DFT results

1. tetragonal Ru2LaAsP in #107: DFT-PBEsol lowest optical phonon frequency at Γ (imaginary shown as negative) 100.3 cm⁻¹
2. tetragonal Al4C2SSe in #82: PET-OMat-S+D3(BJ) (machine-learned potential) lowest optical phonon frequency at Γ (imaginary shown as negative) 159.5 cm⁻¹
3. orthorhombic PbK2I4 in #74: DFT-PBEsol lowest optical phonon frequency at Γ (imaginary shown as negative) -25.91 cm⁻¹
4. orthorhombic Ga6Co5Mn in #65: PET-OMat-S (machine-learned potential) lowest optical phonon frequency at Γ (imaginary shown as negative) 94.68 cm⁻¹
5. Au2Pb in Fd-3m, -0.5% biaxial strain in the (001) plane: EAM (force field) lowest optical phonon frequency at Γ (imaginary shown as negative) 45.38 cm⁻¹
6. tetragonal Mo6NbTi in #123: MACE-MPA-0 (machine-learned potential) lowest optical phonon frequency at Γ (imaginary shown as negative) 142.3 cm⁻¹
7. rhombohedral TaSi6C3Ge4 in #160: PET-MAD-S 1.6 (machine-learned potential) lowest optical phonon frequency at Γ (imaginary shown as negative) 41.93 cm⁻¹
8. cubic Ga12Nb in #204: DFT-PBEsol lowest optical phonon frequency at Γ (imaginary shown as negative) 65.17 cm⁻¹